Computed values

r²SCAN+rVV10 run on Si(001)-(2×1) with no spectator adsorbates around the reaction site, reaction B(C2H5)2* → BC2H5* + H* + C2H4(g) (β-hydride elimination; the group's β H atom goes to a surface Si atom that is two bonds from its site) at the two atoms of one dimer (Si-B(C2H5)2 and Si-H), 2.36 nm² simulation cell (remark: not checked against measurements; the path was followed in a higher electronic state; the saddle covers only part of the step) finished: activation energy = 1.59 eV, energy barrier of the reverse surface reaction, from adsorbed products = 0.92 eV, energetic span of the reaction path, desorption included (largest rise from any state to a later one) = 2.27 eV
HSE06-D3(BJ)//r²SCAN+rVV10 run on a-SiO2 with an OH site density of 4.1 sites/nm², reaction O-H* + Hf(MeCp)2Me2 → O-Hf(MeCp)Me2* + MeCpH (Hf(MeCp)2Me2 = dimethylbis(methylcyclopentadienyl)hafnium), 1.45 nm² periodic slab model (remark: r2SCAN+rVV10 missed its lab check on barriers; one patch of a glass that a learned potential made; the saddle may be that of another motion; the slab has a lower form) finished: ΔE‡ (from the adsorbed state) = 1.39 eV, ETS − E(separated reactants) = 0.17 eV